First-principles data

crystal & space group & case & theory & remark & result \\
\hline
monoclinic ordered In$_{0.6}$Ga$_{0.4}$P$_{0.4}$As$_{0.6}$ & Cm & neutral antisite In on the Ga sublattice (next to 3 As and 1 P), 30 atoms per supercell & DFT-HSE06 & - & average displacement of first-nearest-neighbor atoms away from the defect site 0.134 Å; max. displacement of host atoms 0.143 Å \\
trigonal AcScTeO$_6$ & P312 & neutral O vacancy, 27 atoms per supercell & DFT-r2SCAN & - & average displacement of first-nearest-neighbor atoms away from the defect site 0.053 Å; max. displacement of host atoms 0.332 Å \\
tetragonal ordered ScIn$_{0.8}$Ga$_{0.2}$ & P4/mmm & neutral antisite Sc on the Ga sublattice, 40 atoms per supercell & DFT-r2SCAN & - & average displacement of first-nearest-neighbor atoms away from the defect site 0.083 Å; max. displacement of host atoms 0.130 Å \\
rhombohedral Ga$_4$N$_3$P & R3m & neutral Ga vacancy (site 2 of 4), 32 atoms per supercell & DFT-r2SCAN & - & average displacement of first-nearest-neighbor atoms away from the defect site 0.169 Å; max. displacement of host atoms 0.198 Å \\
LiCuAl2Se4 & I-42m & neutral Cu vacancy, 32-atom cell & DFT-r2SCAN & - & average displacement of first-nearest-neighbor atoms away from the defect site -0.075 Å; max. displacement of host atoms 0.090 Å \\
orthorhombic MgPd$_3$O$_6$ & Cmmm & neutral O vacancy (3-fold site), 40 atoms per supercell & DFT-r2SCAN & - & average displacement of first-nearest-neighbor atoms away from the defect site -0.142 Å; max. displacement of host atoms 0.241 Å \\
monoclinic In$_6$P$_3$As$_2$Sb & Pm & neutral P vacancy (site 3 of 3), 24 atoms per supercell & DFT-r2SCAN & - & average displacement of first-nearest-neighbor atoms away from the defect site -0.203 Å; max. displacement of host atoms 0.676 Å \\
tetragonal Mg$_4$Sc$_5$Au & P4/mmm & neutral Mg vacancy (8-fold site), 40 atoms per supercell & DFT-r2SCAN & - & average displacement of first-nearest-neighbor atoms away from the defect site -0.143 Å; max. displacement of host atoms 0.146 Å \\
hexagonal Ti$_6$FeGe$_2$ & P-62m & neutral antisite Fe on the Ge sublattice, 27 atoms per supercell & DFT-PBEsol & - & average displacement of first-nearest-neighbor atoms away from the defect site -0.068 Å; max. displacement of host atoms 0.124 Å \\
monoclinic CsRbAg$_2$HfSe$_4$ & P2 & neutral antisite Hf on the Ag sublattice (site 2 of 2), 36 atoms per supercell & DFT-r2SCAN & - & average displacement of first-nearest-neighbor atoms away from the defect site -0.097 Å; max. displacement of host atoms 0.173 Å \\
triclinic Ga$_2$AlP$_2$As & P1 & neutral P vacancy (site 4 of 4), 24 atoms per supercell & DFT-r2SCAN & - & average displacement of first-nearest-neighbor atoms away from the defect site -0.116 Å; max. displacement of host atoms 0.446 Å \\
GdCu2O4 & I41/a & neutral Gd-on-Cu antisite, 28-atom cell & DFT-PBEsol & - & average displacement of first-nearest-neighbor atoms away from the defect site 0.233 Å; max. displacement of host atoms 0.292 Å \\
triclinic Sn$_5$Ge$_3$Si$_6$ & P1 & neutral antisite Ge on the Si sublattice (next to 1 Ge and 3 Sn), 28 atoms per supercell & DFT-r2SCAN & - & average displacement of first-nearest-neighbor atoms away from the defect site 0.036 Å; max. displacement of host atoms 0.042 Å \\
Y4CNO2 & I4/mmm & neutral Y vacancy (next to 1 C, 1 N and 4 O), 32-atom cell & DFT-r2SCAN & - & average displacement of first-nearest-neighbor atoms away from the defect site 0.188 Å; max. displacement of host atoms 0.223 Å \\
rhombohedral AlB$_4$P$_3$As$_2$ & R3m & neutral antisite Al on the B sublattice (site 4 of 4), 70 atoms per supercell & DFT-r2SCAN & - & average displacement of first-nearest-neighbor atoms away from the defect site 0.272 Å; max. displacement of host atoms 0.481 Å \\
orthorhombic MoIrSi & Pnma & neutral antisite Mo on the Ir sublattice, 24 atoms per supercell & DFT-r2SCAN & - & average displacement of first-nearest-neighbor atoms away from the defect site 0.104 Å; max. displacement of host atoms 0.229 Å \\
trigonal K$_4$Hf$_5$O$_{12}$ & P-3m1 & neutral K vacancy (site 2 of 2), 42 atoms per supercell & DFT-r2SCAN & - & average displacement of first-nearest-neighbor atoms away from the defect site 0.013 Å; max. displacement of host atoms 0.044 Å \\
tetragonal ordered In$_{0.8}$Ga$_{0.2}$P$_{0.6}$Sb$_{0.4}$ & I-4m2 & neutral Sb vacancy, 30 atoms per supercell & DFT-r2SCAN & - & average displacement of first-nearest-neighbor atoms away from the defect site -0.458 Å; max. displacement of host atoms 0.545 Å \\
hexagonal Ba$_2$Mg$_2$Sb$_2$O & P6$_3$/mmc & neutral Ba vacancy (3-fold site), 42 atoms per supercell & DFT-PBEsol & - & average displacement of first-nearest-neighbor atoms away from the defect site 0.234 Å; max. displacement of host atoms 0.337 Å \\
tetragonal Sr$_2$Rh$_4$Ga$_3$Sn & P-4m2 & neutral antisite Sn on the Ga sublattice (4-fold site), 30 atoms per supercell & DFT-r2SCAN & - & average displacement of first-nearest-neighbor atoms away from the defect site 0.086 Å; max. displacement of host atoms 0.093 Å \\
orthorhombic MoRu$_4$Co$_3$ & Cmm2 & neutral antisite Mo on the Co sublattice (site 2 of 2), 32 atoms per supercell & DFT-PBEsol & - & average displacement of first-nearest-neighbor atoms away from the defect site 0.033 Å; max. displacement of host atoms 0.051 Å \\
trigonal WMo$_2$S$_5$Te & P3m1 & neutral antisite W on the Te sublattice, 36 atoms per supercell & r²SCAN+rVV10 & - & average displacement of first-nearest-neighbor atoms away from the defect site -0.053 Å; max. displacement of host atoms 0.110 Å \\
monoclinic NaMnO$_4$ & P2$_1$/c & neutral Na vacancy, 24 atoms per supercell & DFT-r2SCAN & - & average displacement of first-nearest-neighbor atoms away from the defect site 0.060 Å; max. displacement of host atoms 0.453 Å \\
Zr2Ta3Ir & P63/mmc & neutral Ta-on-Ir antisite, 36-atom cell & DFT-r2SCAN & doubtful: the result may have an error that comes from the set-up or the analysis & average displacement of first-nearest-neighbor atoms away from the defect site 0.046 Å \\